Computed values

the study of a defect in HSE06 (on r2SCAN's structures) run on ZnUO4 in P21/c, Li on Zn's site finished: HSE06 donor ionization energy = 2.96 eV, EA − E_VBM of the defect (HSE06) = 0.63 eV, HSE06 energy separation between the deepest defect level and the nearest band edge = 0.63 eV
the study of a defect in HSE06 (with r2SCAN's lattice and size correction) run on ordered In₀.₅Al₀.₅Sb in I-42d, hydrogen in an interstitial position finished: HSE06 donor ionization energy = 0.50 eV, EA − E_VBM of the defect (HSE06) = 0.72 eV, HSE06 energy separation between the deepest defect level and the nearest band edge = 0.50 eV, HSE06 defect formation energy of interstitial hydrogen in the +1 charge state (Fermi level at the VBM, H₂ gas reservoir) = 1.26 eV
the study of a defect in HSE06 (with r2SCAN+rVV10's lattice and size correction) run on CsLiMg₂Te₃ in P222₁, antimony-on-tellurium substitution finished: HSE06 donor ionization energy = 2.21 eV, EA − E_VBM of the defect (HSE06) = 0.75 eV, HSE06 energy separation between the deepest defect level and the nearest band edge = 0.75 eV
the study of a defect in HSE06 (with r2SCAN+rVV10's lattice and size correction) run on Mg2ScSbN4 in P2/c, Zn on Sc's site finished: HSE06 donor ionization energy = 3.62 eV, EA − E_VBM of the defect (HSE06) = 0.19 eV, HSE06 energy separation between the deepest defect level and the nearest band edge = 0.19 eV